Computed values

* InLaRu(101̄0) slab [P6̄2m], 12.9 Å thick: vdW-DF-cx (remark: doubtful: it includes the strain energy of another functional's geometry) surface energy 1.4 J/m2
* AgGaZn₂ [R3m]: DFT-PBEsol volume 16 Å³/atom
* IrOTi₃ [I4/mcm], neutral titanium vacancy defect (Vac_Ti) (14-fold site), 30-atom host supercell, chemical potentials taken from the elemental phases: MACE-MPA-0 (machine-learned potential) formation energy 2.1 eV
* Au₄In [C2/m], neutral krypton interstitial (Krᵢ), supercell of 30 atoms: DFT-PBEsol density of states within about 0.4 eV of the Fermi level 0.262 states/eV per atom
* AlCu₂S₄Tl [I4̄]: MACE-MPA-0+D3(BJ) (machine-learned potential) elastic constant C44 33.77 GPa, highest zone-centre vibration of the computed cell 401.5 cm⁻¹, Poisson's ratio (Hill average) 0.362, longitudinal speed of sound in a polycrystal 4.591 km/s, transverse speed of sound in a polycrystal 2.135 km/s, elastic Debye temperature 264.2 K
* C₆MoTa₄V(110) slab [C2/m], 8.8 Å thick: SG4 calculated band gap 0.0 eV
* La8FeGa2 [P-1], Ba substituting for La (next to 4 Ga and 10 La), 1 in 24: PET-OMAD-S (machine-learned potential) substitution energy 0.5 eV
* Al₂CoRu₂ [I4/mmm]: DFT-r2SCAN calculated band gap 0.0 eV
* Ge₄InPt₃Sr₂ [P4̄m2], neutral strontium vacancy defect (Vac_Sr), supercell of 30 atoms: DFT-PBEsol density of states within about 0.4 eV of the Fermi level 0.448 states/eV per atom
* α′-Ag3In [Pm-3m]: TM density of states within about 0.4 eV of the Fermi level 0.300 states/eV per atom
* Cu₂S₂SiTe₂Zn [Fmm2]: DFT-HSE06 calculated widest gap near the Fermi level 1.004 eV, calculated gap between filled and empty levels 1.004 eV
* MoNi₂(001) slab [I4/mmm], 10.7 Å thick: DFT-PBEsol density of states within about 0.2 eV of the Fermi level 1.056 states/eV per atom